First-principles data

According to r2SCAN, tetragonal Mg₂GeS₄ in I-42m, tetragonal (remark: without LO-TO splitting) has a maximum zone-center phonon frequency (no LO-TO splitting) of 399 cm^-1.
At the r²SCAN+rVV10 level, tetragonal AgIn₄GaSe₈ in P-42m, tetragonal (remark: without LO-TO splitting) shows a maximum zone-center phonon frequency (no LO-TO splitting) of 244 cm^-1.
According to r2SCAN, monoclinic AgPdO₂ in P2/m, monoclinic (remark: without LO-TO splitting) has a maximum zone-center phonon frequency (no LO-TO splitting) of 620 cm^-1.
At the r²SCAN+rVV10 level, BaSr2CaS4 in P2/m (remark: without LO-TO splitting) shows a maximum zone-center phonon frequency (no LO-TO splitting) of 270 cm^-1.
At the r2SCAN level, tetragonal Na₅TbMo₄O₁₆ in I4₁/a, tetragonal (remark: without LO-TO splitting) shows a maximum zone-center phonon frequency (no LO-TO splitting) of 935 cm^-1.
At the r2SCAN level, monoclinic Na₂BeGeO₄ in P2₁/c, monoclinic (remark: without LO-TO splitting) shows a maximum zone-center phonon frequency (no LO-TO splitting) of 912 cm^-1.
At the r²SCAN+U level, orthorhombic NiAlF₅ in Immm, orthorhombic (remark: without LO-TO splitting) shows a maximum zone-center phonon frequency (no LO-TO splitting) of 795 cm^-1.
According to r²SCAN+rVV10, monoclinic In₆Se₇ in P2₁/m, monoclinic (remark: without LO-TO splitting) has a maximum zone-center phonon frequency (no LO-TO splitting) of 225 cm^-1.